## SiO2 on Si(001) with 1.5% biaxial tension, Si atom (bonded to 4 O at 1.62 to 1.64 Å; 5.4 Å from the defect's centre; 4.0 Å into the amorphous SiO2 from the other interface) at interstitial H (charge +1; 4.7 Å into the amorphous SiO2 from the interface) in a stack
PBEsol ΔSCF on HSE06 geometries results
remark: atoms' shifts narrowly missed their lab check; one small model of the interface; the frozen core made Si's shifts 12% too large in test molecules; includes this model's interface dipole
binding-energy shift of the Si 2p photoemission line from its mean position in the defect-free Si interior: 4.68 eV
initial-state component of the Si 2p binding-energy shift, referenced to the average peak position inside the pristine silicon: 2.38 eV
ΔBE(Si 2p), final-state term, w.r.t. mean line inside defect-free Si: 2.30 eV